crystal & system & method & remark & ⁷¹Ga C_Q [MHz] \\
\hline
amorphous In-Ga-Zn-O (In:Ga:Zn = 1:3:6) & Ga atom (bonded to 4 O; 3.97 Å from the defect) at an O vacancy with one H 2.9 Å away (charge -1; as H on metal; the missing O was bonded to 1 Ga and 2 Zn; the metals nearest to the vacant site are Ga at 1.5 Å, Zn at 1.7 Å, Zn at 1.8 Å, Zn at 2.7 Å and Ga at 3.3 Å) & LAK on r²SCAN geometries & such values missed their lab check; a learned potential made the glass; metals trap two of the electrons, and in HSE06 such forms are almost never as stable as charge +1 & -16.9 \\